Formula, System, Functional, Remark, Result
amorphous InGaZnO4, "In atom (bonded to 4 O at 2.00 to 2.22 Å), defect-free, quenched sample 8", r²SCAN, "such values missed their lab check, which had only other elements; a learned potential made the glass", C_Q (e²qQ/h) of ¹¹⁵In -340 MHz; η_Q 0.55
In2O3 in the amorphous phase, "In atom (bonded to 5 O and 1 H; to 6 O without the defect; 1.92 Å from the defect) at an O vacancy holding one H (charge -1; as H on metal; the missing O was bonded to 3 In; nearest metals In at 1.8 Å, In at 1.9 Å, In at 2.2 Å, In at 3.5 Å and In at 3.5 Å)", LAK on r²SCAN geometries, "such values missed their lab check, which had only other elements; a learned potential made the glass; it may ionize in a larger cell; metals trap two of the electrons, and in HSE06 such forms are almost never as stable as charge +1", C_Q (e²qQ/h) of ¹¹⁵In -145 MHz
amorphous 10:1:1 indium-gallium-zinc oxide, "In atom (bonded to 5 O at 2.03 to 2.23 Å), defect-free, quenched sample 4", HSE06 on r²SCAN geometries, "such values missed their lab check, which had only other elements; a learned potential made the glass", C_Q (e²qQ/h) of ¹¹⁵In 89 MHz
amorphous 3:1:2 indium-gallium-zinc oxide, "In atom (bonded to 6 O; to 5 O without the defect; 3.96 Å from the defect) at an O vacancy (charge 0; the missing O was bonded to 1 In, 1 Ga and 2 Zn; nearest metals In at 1.4 Å, Zn at 1.8 Å, Zn at 2.6 Å, Ga at 3.0 Å and Ga at 3.6 Å)", LAK on r²SCAN geometries, "such values missed their lab check, which had only other elements; a learned potential made the glass", C_Q (e²qQ/h) of ¹¹⁵In 138 MHz